DFT results

Eu0.25Bi0.75VO4 (I4_1/amd, #141), random substitutional alloy / r2SCAN meta-GGA / average first-neighbour Bi–O interatomic distance 2.44 Å / average first-neighbour Eu–O interatomic distance 2.42 Å
AgRh0.767Ga0.233O2 (R-3m, #166), random substitutional alloy / r2SCAN meta-GGA / average first-neighbour Ga–O interatomic distance 2.00 Å / average first-neighbour Rh–O interatomic distance 2.04 Å
Gd0.875Y0.125TiO3 (Pnma, #62), random substitutional alloy / r2SCAN+U / average first-neighbour Y–O interatomic distance 2.44 Å / average first-neighbour Gd–O interatomic distance 2.47 Å
CuBSe1.25S0.75 (I-42d, #122), random substitutional alloy / r2SCAN meta-GGA / average first-neighbour Cu–S interatomic distance 2.28 Å / average first-neighbour Cu–Se interatomic distance 2.38 Å / average first-neighbour B–S interatomic distance 1.96 Å / average first-neighbour B–Se interatomic distance 2.08 Å